DFT results

compound	symmetry	case	method	remark	result
NbMo	Cmmm	-	DFT (LDA)	-	density of states within about 0.2 eV of the Fermi level 0.633 states/eV per atom; mean Fermi velocity 7.605 10⁵ m/s
Ni6GaSi	P4/mmm, No. 123	under uniaxial strain of -1% in the [110] direction	DFT (r2SCAN)	-	density of states within about 0.2 eV of the Fermi level 0.890 states/eV per atom
titanium(II) selenide (TiSe)	P6_3/mmc, No. 194	under biaxial strain of +1.2% in the (0001) plane	WC	-	density of states within about 0.2 eV of the Fermi level 0.639 states/eV per atom
TiNbAlC	P-3m1, No. 164	under uniaxial strain of +1.2% in the [1-100] direction	DFT (LDA)	doubtful: the k-mesh, or the interpolation on it, may be too coarse	density of states within about 0.2 eV of the Fermi level 0.302 states/eV per atom
L21 FeCo2Ge	-	-	DFT (r2SCAN)	doubtful	density of states within about 0.2 eV of the Fermi level 0.155 states/eV per atom; spin polarisation near the Fermi level 93.06 %
face-centered cubic elemental ruthenium	-	-	DFT (PBE)	-	density of states within about 0.2 eV of the Fermi level 1.028 states/eV per atom; mean Fermi velocity 7.091 10⁵ m/s
KLaTiNbO6	F-43m	on the lattice of KLaZrNbO6	DFT (PBEsol)	-	density of states within about 0.2 eV of the Fermi level 0.240 states/eV per atom
FeNi3Si2	P-3m1, No. 164	-	DFT (PBE)	-	density of states within about 0.2 eV of the Fermi level 0.573 states/eV per atom; spin polarisation near the Fermi level -5.12 %; largest spin moment on one atom 1.019 μB
TiVC2	P4/mmm	-	DFT (PBEsol)	-	density of states within about 0.2 eV of the Fermi level 0.416 states/eV per atom; mean Fermi velocity 4.365 10⁵ m/s; shear modulus (Hill average) 213.4 GPa; Young's modulus (Hill average) 516.2 GPa; elastic constant C11 567.8 GPa; elastic constant C12 189.3 GPa
TaWS2Se2	P-6m2, No. 187	pressurized to 2 GPa	PBE+D3(BJ)	-	density of states within about 0.2 eV of the Fermi level 0.465 states/eV per atom
WSiC2	P3m1, No. 156	under biaxial strain of -1.2% in the (10-10) plane	DFT (PBE)	-	density of states within about 0.2 eV of the Fermi level 0.354 states/eV per atom; energy relative to the unstrained cell 5.182 meV/atom; mean in-plane stress, positive in tension -5.902 GPa
ordered Ti2In0.5Al0.5N	P-6m2, No. 187	under biaxial strain of +1.2% in the (11-20) plane	DFT (PBEsol)	-	density of states within about 0.2 eV of the Fermi level 0.496 states/eV per atom; energy relative to the unstrained cell 3.958 meV/atom; mean in-plane stress, positive in tension 3.950 GPa